{"compound": "tetragonal Rh2MnZr", "space_group": "P4/mmm", "system": "neutral boron interstitial, pure-element reservoirs, 32-atom supercell", "method": "DFT-PBEsol", "remark": "not the ground state", "defect formation energy [eV]": -0.53}
{"compound": "tetragonal Al3Ga4ZnSr2", "space_group": "P-4m2", "system": "neutral aluminum vacancy (5-fold site), pure-element reservoirs, 30-atom supercell", "method": "WC", "remark": "doubtful: it includes the strain energy of another functional's geometry", "defect formation energy [eV]": 0.88}
{"compound": "monoclinic Mg4Ca3Ge4", "space_group": "C2/m", "system": "neutral magnesium vacancy, pure-element reservoirs, 33-atom supercell", "method": "DFT-HSE06", "remark": "doubtful: it includes the strain energy of another functional's geometry", "defect formation energy [eV]": 1.24}
{"compound": "orthorhombic Cr2CaB6", "space_group": "Immm", "system": "neutral boron vacancy (site 1 of 2), pure-element reservoirs, 27-atom supercell", "method": "DFT (LDA)", "remark": "doubtful: it includes the strain energy of another functional's geometry", "defect formation energy [eV]": 1.91}
{"compound": "hexagonal CuNiSr2As2", "space_group": "P-6m2", "system": "neutral carbon interstitial, pure-element reservoirs, 24-atom supercell", "method": "rVV10", "remark": "doubtful: it includes the strain energy of another functional's geometry", "defect formation energy [eV]": 2.77}
{"compound": "cubic PtSbAs", "space_group": "P2_13", "system": "neutral platinum antisite on the arsenic site, pure-element reservoirs, 48-atom supercell", "method": "PET-OMAD-S+D3(BJ) (machine-learned potential)", "defect formation energy [eV]": 1.91}
{"compound": "cubic AlRuCrHf", "space_group": "F-43m", "system": "neutral aluminum vacancy, pure-element reservoirs, 32-atom supercell", "method": "DFT-r2SCAN", "defect formation energy [eV]": 4.92}
{"compound": "VZn2Ga", "space_group": "P4/mmm", "system": "neutral Zn-on-Ga antisite, 32-atom cell, from the pure elements", "method": "r2SCAN+SOC", "defect formation energy [eV]": 0.18}
{"compound": "K2CO3", "space_group": "P21/c", "system": "neutral O vacancy (site 3 of 3), 24-atom cell, from the pure elements", "method": "DFT-HSE06", "remark": "doubtful: it includes the strain energy of another functional's geometry", "defect formation energy [eV]": 4.87}
{"compound": "monoclinic GaAg8Ca3", "space_group": "Cm", "system": "neutral silver vacancy (site 2 of 4), pure-element reservoirs, 36-atom supercell", "method": "DFT-HSE06", "remark": "doubtful: it includes the strain energy of another functional's geometry", "defect formation energy [eV]": 0.92}
{"compound": "ScIn6AlN8", "space_group": "C2/m", "system": "neutral In vacancy (site 1 of 3), 32-atom cell, from the pure elements", "method": "r2SCAN+rVV10", "defect formation energy [eV]": 5.37}
{"compound": "triclinic Sn3Ga3Nb10", "space_group": "P1", "system": "neutral niobium vacancy (site 5 of 6), pure-element reservoirs, 32-atom supercell", "method": "DFT-PBEsol", "defect formation energy [eV]": 1.95}
{"compound": "NiV2F12", "space_group": "P-1", "system": "neutral F vacancy (site 3 of 6), 45-atom cell, from the pure elements", "method": "DFT-r2SCAN", "remark": "doubtful: it includes the strain energy of another functional's geometry", "defect formation energy [eV]": 2.98}
{"compound": "orthorhombic ordered SnS0.5Se1.5", "space_group": "Pmn2_1", "system": "neutral tin vacancy (next to 2 S and 4 Se), pure-element reservoirs, 24-atom supercell", "method": "r2SCAN+D3(BJ)", "defect formation energy [eV]": 3.07}
{"compound": "LaMn2Rh3", "space_group": "P6/mmm", "system": "neutral La-on-Mn antisite, 36-atom cell, from the pure elements", "method": "DFT-r2SCAN", "defect formation energy [eV]": 0.49}
{"compound": "trigonal Zr8Ge2C3N3", "space_group": "P-3m1", "system": "neutral carbon vacancy (site 2 of 2), pure-element reservoirs, 48-atom supercell", "method": "DFT-r2SCAN", "defect formation energy [eV]": 2.62}
{"compound": "orthorhombic CuBaK2N6O12", "space_group": "Fmmm", "system": "neutral barium antisite on the potassium site, pure-element reservoirs, 44-atom supercell", "method": "r2SCAN+D3(BJ)", "remark": "doubtful: it includes the strain energy of another functional's geometry", "defect formation energy [eV]": -2.24}
{"compound": "monoclinic Al6P3As2Sb", "space_group": "Cm", "system": "neutral aluminum vacancy (site 1 of 6), pure-element reservoirs, 36-atom supercell", "method": "DFT-HSE06", "remark": "doubtful: it includes the strain energy of another functional's geometry", "defect formation energy [eV]": 3.83}
{"compound": "tetragonal IrNbTa2", "space_group": "P4_2/mmc", "system": "neutral niobium vacancy, pure-element reservoirs, 32-atom supercell", "method": "DFT-PBEsol", "defect formation energy [eV]": 3.43}
{"compound": "triclinic Ga3PdSr3", "space_group": "P-1", "system": "neutral strontium vacancy (next to 5 Ga and 3 Pd), pure-element reservoirs, 28-atom supercell", "method": "DFT-HSE06", "remark": "doubtful: it includes the strain energy of another functional's geometry", "defect formation energy [eV]": 2.06}
{"compound": "tetragonal Zn4Pd2Y", "space_group": "P4_2/mnm", "system": "neutral zinc vacancy, pure-element reservoirs, 28-atom supercell", "method": "DFT-HSE06", "remark": "doubtful: it includes the strain energy of another functional's geometry", "defect formation energy [eV]": 1.25}
{"compound": "monoclinic Ga7Cu2Y3", "space_group": "C2/m", "system": "neutral copper vacancy, pure-element reservoirs, 36-atom supercell", "method": "PET-MAD-S 1.6 (machine-learned potential)", "defect formation energy [eV]": 0.25}
{"compound": "hexagonal Al3LuC3", "space_group": "P6_3/mmc", "system": "neutral lutetium vacancy, pure-element reservoirs, 56-atom supercell", "method": "optB88-vdW", "remark": "doubtful: it includes the strain energy of another functional's geometry", "defect formation energy [eV]": 5.91}
{"compound": "tetragonal Sn4Au3Ba2Ge", "space_group": "P-4m2", "system": "neutral tin vacancy (site 1 of 3), pure-element reservoirs, 30-atom supercell", "method": "DFT-r2SCAN", "defect formation energy [eV]": 0.88}
{"compound": "tetragonal Sn2AuPd9", "space_group": "P4/mmm", "system": "neutral tin vacancy, pure-element reservoirs, 24-atom supercell", "method": "DFT-HSE06", "remark": "doubtful: it includes the strain energy of another functional's geometry", "defect formation energy [eV]": 4.00}
{"compound": "orthorhombic tricopper silicide (Cu3Si)", "space_group": "Pmmn", "system": "neutral copper antisite on the silicon site, Si-rich case, periodic cell with 32 atoms", "method": "DFT-HSE06", "remark": "doubtful: it includes the strain energy of another functional's geometry", "defect formation energy [eV]": 0.29}
{"compound": "Ti2NbRuAl4", "space_group": "Pmmm", "system": "neutral Ti-on-Al antisite (next to 4 Al, 4 Nb and 4 Ti), 32-atom cell, from the pure elements", "method": "DFT (LDA)", "remark": "doubtful: it includes the strain energy of another functional's geometry", "defect formation energy [eV]": 0.52}
{"compound": "monoclinic ordered Cd0.25Hg0.25Zn0.5Se", "space_group": "Pm", "system": "neutral zinc vacancy (site 2 of 2), pure-element reservoirs, 32-atom supercell", "method": "DFT-HSE06", "remark": "doubtful: it includes the strain energy of another functional's geometry", "defect formation energy [eV]": 4.14}
{"compound": "NaSr4B3N6", "space_group": "Im-3m", "system": "neutral Na interstitial, 28-atom cell, from the pure elements", "method": "DFT-r2SCAN", "defect formation energy [eV]": 3.86}
{"compound": "orthorhombic Zr3MgN", "space_group": "Pmmm", "system": "neutral oxygen interstitial, pure-element reservoirs, 30-atom supercell", "method": "DFT-r2SCAN", "defect formation energy [eV]": -5.07}
{"compound": "tetragonal SnCu4Ba2Sb3", "space_group": "P-4m2", "system": "neutral boron interstitial, pure-element reservoirs, 30-atom supercell", "method": "DFT-r2SCAN", "defect formation energy [eV]": 2.31}
{"compound": "Y8GaAl2", "space_group": "P-1", "system": "neutral Ga interstitial, 33-atom cell, from the pure elements", "method": "DFT-PBEsol", "defect formation energy [eV]": -0.55}